At the RPBE level, diffusion of the pair of substitutional Sn and a vacancy on Si sites along the (113) twin boundary in C54 TiSi2 (with a the shortest axis and c the longest) (remark: not checked against measurements) shows a segregation energy referenced to the identical defect in bulk TiSi2 (negative values favor segregation) of -2.50 eV.